We ran RPBE on CdTe in F-43m (in shear on (111) along [-1-12], other stresses relaxed) and found that its τ_true at shear strain γ = 1.4% is 0.14 GPa, its τ_true at shear strain γ = 3.5% is 0.36 GPa, its τ_true at shear strain γ = 7% is 0.76 GPa, its τ_true at shear strain γ = 10.5% is 1.17 GPa, its τ_true at shear strain γ = 14% is 1.61 GPa and its τ_true at shear strain γ = 17.5% is 2.04 GPa.
When substitutional Ti on the Y site in cubic Y2O3 in Ia-3, no. 206 (charge +2, spin 1/2, on the Y site with 6 O at a mean 2.28 Å, about C1 symmetry, nucleus: Y with 6 O at 2.21 to 2.40 Å, 2.25 Å from the atom with the most spin) is calculated with HSE06, the spin density integrated over the atom's Voronoi cell is -0.012 electrons, the atomic s spin population ρ_s (PAW sphere) is -0.002 electrons, the l = 1 component of the spin population in the atom's PAW sphere is -0.007 electrons and the atomic d spin population ρ_d (PAW sphere) is -0.014 electrons.
When Ir on Zr's site in monoclinic ZrO2 in P21/c (charge -2, spin 1/2, about C1 symmetry, nucleus: Zr with 7 O at 2.03 to 2.29 Å, 3.81 Å from the atom with the most spin) is calculated with PBEsol on HSE06 geometries (remark: not checked against measurements; this charge is never the stable one), the C_Q(⁹¹Zr) is -25.4 MHz.
We ran r2SCAN on substitutional Ni on the Ru site in RuTi in Pm-3m, no. 221 (remark: not checked against measurements) and found that its solution energy of Ni relative to bulk Ni and bulk Ru is 1.18 eV.
When Ru2Al3 in I4/mmm, no. 139 (Os2Al3-type, (010)[100] shear, other stress components relaxed) is calculated with RPBE, the τ_true at shear strain γ = 21% is 19.6 GPa.
We ran one-shot HSE06 on r²SCAN+rVV10 orbitals and geometries on a freestanding ZnO thin film with (0001) orientation and 7 cation layers derived from the wurtzite structure (P63mc) (2×2 cell, with 2 × (OH⁻ added on the positive face and H⁺ added on the negative face), doped with 1 In for Zn and 1 N for O per 36 Å² cell, dopants in the outermost cation layer at the polarization's negative face) (remark: the same calculation in r2SCAN+rVV10 missed its lab check) and found that its In segregation energy relative to the film center, negative when favorable is -1.184 eV per In.
When a Zn atom (bonded to 5 O; 3.70 Å from the defect) at interstitial H (charge +1; as a hydroxyl; nearest metals Zn at 2.2 Å, Zn at 2.3 Å, Zn at 2.5 Å, Zn at 2.8 Å and Zn at 2.9 Å) in amorphous In-Zn oxide (In:Zn = 1:5) is calculated with r2SCAN (remark: such values missed their lab check; a learned potential made the glass), the ⁶⁷Zn C_Q is 24.1 MHz and the electric field gradient asymmetry parameter is 0.56.
When the silylation channel of the gas-phase Ti(CH3)Cl3 + SiHCl3 reaction leading to Ti(SiCl3)Cl3 + CH4 is calculated with transition-state theory with Eckart tunneling on PBE0-D3(BJ)//ωB97X-D3(BJ) (remark: not checked against measurements), the log10 rate constant (cm3 molecule-1 s-1, 100 °C, high-P limit) is -29.4, the log10 rate constant (cm3 molecule-1 s-1, 200 °C, high-P limit) is -26.5, the log10 rate constant (cm3 molecule-1 s-1, 300 °C, high-P limit) is -24.6 and the log10 rate constant (cm3 molecule-1 s-1, 400 °C, high-P limit) is -23.2.